First-principles data

Q: What does optB88-vdW give for Mg2PbSiSb4 (I-4) (+1.6% biaxial strain in the (001) plane) (remark: doubtful: the gap is so narrow that the bands may be crossed or inverted)?
A: The calculated band-gap energy is 0.09 eV.

Q: What does r²SCAN0 give for HgTl2PbCl4 (C2/m) (-3% biaxial strain in the (100) plane)?
A: The calculated minimum vertical band gap is 3.997 eV.